First-principles data

HSE06 on r2SCAN geometries run on amorphous In-Ga mixed oxide with a molar In-to-Ga ratio of 1:5, Ga atom (bonded to 4 O; 3.64 Å from the defect) at an O vacancy holding one H (charge +1; as H on metal; the missing O was bonded to 3 Ga; nearest metals Ga at 1.8 Å, Ga at 1.9 Å, Ga at 2.2 Å, Ga at 3.6 Å and Ga at 3.8 Å) (remark: such values missed their lab check; a learned potential made the glass) finished: C_Q(⁷¹Ga) = -21.0 MHz